DFT results

DFT-HSE06 gives the Pt_Ga defect in gallium nitride a shortest Pt–N separation, defect charge +2 of 1.96 Å, a Pt displacement from the ideal lattice site, charge state +2 of 0.08 Å, a shortest Pt–N separation, defect charge +1 of 2.01 Å, a Pt displacement from the ideal lattice site, charge state +1 of 0.03 Å, a shortest Pt–N separation, defect charge 0 of 2.09 Å and a Pt displacement from the ideal lattice site, charge state 0 of 0.02 Å.